DFT results

With optB88-vdW, we obtain for Sn2Si2Ge (R3m) (remark: doubtful: it includes the strain energy of another functional's geometry) a Sn2Si3–Sn2Ge3 mixing energy (R3m endmembers as reference) of 12.78 meV per atom.